Calculated properties

[HSE06 on r2SCAN geometries] SiGe (space group F-43m) doped with 7.3×10²⁰ cm⁻³ Pb occupying 3.12% of the Ge sublattice, neutral dopants arranged periodically in an ordered alloy, fixed undoped r2SCAN cell, without spin-orbit interaction (remark: not checked against measurements): number of free charge carriers in the host bands per impurity atom = 0.00, calculated band gap E_g of the undoped host = 1.091 eV, calculated doped-supercell band gap (filled to empty bands, sampled k-points) = 1.034 eV
[r²SCAN] P-4m2 Si3Ge doped with 1.5×10²¹ cm⁻³ N (12.5% of the Ge sites), ordered alloy, periodic array of neutral dopants, at the undoped r2SCAN lattice, site symmetry m, no spin-orbit coupling (remark: not checked against measurements; another form is close in energy, and other methods may prefer it; one dopant per cell can't show mixed charge states): number of free charge carriers in the host bands per impurity atom = 0.00
[LAK on r2SCAN geometries] carbon-doped germanium (Fd-3m) with a substitutional dopant concentration of 6.8×10²⁰ cm⁻³ (1.56 at.%), periodic arrangement of neutral dopant atoms, undoped bulk r2SCAN cell dimensions, without spin-orbit coupling, E_CBM evaluated at L (remark: not checked against measurements): number of free charge carriers in the host bands per impurity atom = 0.00
[HSE06 on r2SCAN geometries] 3C-SiC (F-43m) with Ge on 6.25% of the Si sites (3.0×10²¹ cm⁻³), periodic array of neutral dopants, at the undoped r2SCAN lattice, no spin-orbit coupling (remark: not checked against measurements): number of free charge carriers in the host bands per impurity atom = 0.00, calculated band gap E_g of the undoped host = 2.223 eV, calculated doped-supercell band gap (filled to empty bands, sampled k-points) = 2.247 eV
[TASK on r2SCAN geometries] β-Ga2O3 (C2/m) with S on 5.56% of the O sites (3.2×10²¹ cm⁻³), periodic array of neutral dopants, site beside 3 Ga (1 of them tetrahedral), at the undoped r2SCAN lattice, no spin-orbit coupling (remark: not checked against measurements): number of free charge carriers in the host bands per impurity atom = 0.00
[HSE06 on r2SCAN geometries] β-Ga2O3 (C2/m) with 2.78% S occupancy of the O sublattice (N_S = 1.6×10²¹ cm⁻³), periodic array of neutral dopants, site beside 3 Ga (1 of them tetrahedral), at the undoped r2SCAN lattice, no spin-orbit coupling (remark: not checked against measurements): number of free charge carriers in the host bands per impurity atom = 0.00, calculated band gap E_g of the undoped host = 4.149 eV, calculated doped-supercell band gap (filled to empty bands, sampled k-points) = 3.595 eV
[LAK on r2SCAN geometries] GaN (P63mc) with Ge on 1.39% of the N sites (6.1×10²⁰ cm⁻³), periodic array of neutral dopants, at the undoped r2SCAN lattice, no spin-orbit coupling (remark: not checked against measurements; one dopant per cell can't show mixed charge states): number of free charge carriers in the host bands per impurity atom = 0.00
[TASK on r2SCAN geometries] carbon-doped silicon (Fd-3m) with a substitutional dopant concentration of 3.9×10²⁰ cm⁻³ (0.781 at.%), periodically repeated neutral dopants, lattice constants fixed at the undoped r2SCAN values, no SOC (remark: not checked against measurements): number of free charge carriers in the host bands per impurity atom = 0.00